Computed values

With HSE06 on r²SCAN geometries, we obtain for an O atom (bonded to 1 In, 1 Ga and 1 Zn; 3.83 Å from the defect) at interstitial H (charge -1; as H on metal; nearest metals In at 1.9 Å, In at 2.0 Å, Ga at 3.2 Å, Ga at 3.3 Å and Ga at 3.4 Å) in amorphous InGaZnO4 (remark: such values missed their lab check; a learned potential made the glass; usually not the lowest form at this charge; includes a lasting rearrangement of the glass; the sign means little, as η is near 1) a ¹⁷O quadrupole coupling constant (C_Q) of -5.10 MHz.